At the r²SCAN level, a (11-20) slab of IrCu3Al6 (about 8 Å thick) shows an average DOS within approximately ±0.2 eV of the Fermi level of 0.256 states/eV per atom.
At the r²SCAN level, the (100) surface of Ag5Cu3 [I4mm] (5.9 Å film) shows a surface energy γ of 1.16 J m⁻².
At the r²SCAN level, the (100) Al2BP3 surface [Imm2, no. 44] (3.6 Å film) shows an electron affinity of 3.82 eV.
At the HSE12 level, the (11-20) TlCdCrCl6 surface [P312, no. 149] (9.7 Å film) shows a highest spin moment of any atom of 2.894 μ_B.
At the r2SCAN+D3(BJ)-ATM level, Mg2Cd4S3Se3 [P3m1, no. 156] shows a calculated width of the largest electronic gap close to E_F of 1.605 eV and a calculated energy separation between the highest filled and lowest empty states of 1.605 eV.
According to optB88-vdW, K substituting for La in LaPd4Se2 [P42/mnm] (1 in 4) has an average DOS within approximately ±0.4 eV of the Fermi level of 0.569 states/eV per atom.
According to HSE, the point defect Ni_Li in Na2Li2SrP2 [R-3m, no. 166] (1 in 14) has a calculated energy separation between the highest filled and lowest empty states of 1.425 eV, a total magnetization of the cell of 1 μ_B and a highest spin moment of any atom of 0.929 μ_B.
According to HSE, the neutral point defect Al_i in Al7P5As2 [R3m, no. 160] (56-atom cell) (remark: doubtful) has a total magnetization of the cell of 0.500 μ_B and a highest spin moment of any atom of 0.091 μ_B.
At the OFR2 level, a neutral Cu-on-In antisite in CuInSn [P4/nmm] (24-atom cell) shows an average DOS within approximately ±0.4 eV of the Fermi level of 0.384 states/eV per atom.
At the HSE level, the (100) LaInOSe2 surface [P4/nmm, no. 129] (4.1 Å film) shows an ionisation energy of 5.86 eV.
At the GGA-PBEsol level, Sr2FeAs2O6 [C2/m, no. 12] shows a highest spin moment of any atom of 3.386 μ_B.
According to r²SCAN, a (100) slab of ScPd5Ag2 (about 8 Å thick ({110} on the underlying tetragonal axes), with Cu for the outermost Ag) has a work function φ of 4.55 eV.
According to WC, the (010) Ba4TeI4 surface [C2/m, no. 12] (4.9 Å film) (remark: doubtful: it includes the strain energy of another functional's geometry) has a surface energy γ of 0.31 J m⁻².
According to r2SCAN+D3(BJ)-ATM, Sr3YZn4 [P4/mmm] has a mean atomic volume of 26.8 Å³ per atom.
At the GGA-PBEsol level, neutral vanadium on the Ir site (next to 8 Ir, 2 Rh and 2 V) in VIr6Rh [P4/mmm, no. 123] (32-atom cell, from the pure elements) shows an E_f of -1.04 eV.
At the optB88-vdW level, a neutral La vacancy in CaMg5La2 [C2/m] (32-atom cell, from the pure elements) (remark: doubtful: it includes the strain energy of another functional's geometry) shows an E_f of 1.59 eV.
According to SCAN+rVV10, Sc2TiGa9 [P4/mmm, no. 123] has an average DOS within approximately ±0.4 eV of the Fermi level of 0.383 states/eV per atom.
At the HSE level, the (010) surface of InGa2As2Sb [Cm] (10.5 Å film) shows a calculated direct band gap of 1.476 eV.
At the r²SCAN level, ordered GaP0.75As0.25 [I-42m, no. 121] shows a unit-cell edge length a of 5.504 Å and a length of lattice vector c of 11.01 Å.
According to LDA, the (100) Hf3In4 surface [P4/mbm, no. 127] (15.2 Å film) has a work function φ of 4.06 eV.
According to LDA+SOC, a neutral As vacancy (site 2 of 3) in Ba2AuCu3As4 [P-4m2] (40-atom cell) has an average DOS within approximately ±0.4 eV of the Fermi level of 0.376 states/eV per atom.
According to HSE, the neutral point defect V_Pd in SrZrPd2 [P4/mmm, no. 123] (32-atom cell, from the pure elements) (remark: doubtful: it includes the strain energy of another functional's geometry) has an E_f of 2.30 eV.
According to PET-OMat-S (machine-learned potential), MgBiS2Br [C2/m, no. 12] has a bulk modulus B of 33 GPa.
According to TASK, Be3Zn2CdSe3Te3 [P31m, no. 157] has an average electron effective mass of 0.21 m_e.